Computed values

wurtzite AlN (P63mc), Mo on Al's site, charge +1, spin 1, about C3v symmetry, nucleus: N with 3 Al at 1.90 to 1.92 Å and 1 Mo at 1.96 Å, 1.96 Å from the atom with the most spin, mean of 3 alike
functional: r²SCAN on HSE06 geometries
remark: in a test radical the isotropic part was over 25% off the all-electron value
isotropic ¹⁴N hfcc: 0.17 MHz
axial part b of the ¹⁴N hyperfine interaction (A∥ = a_iso + 2b): 1.29 MHz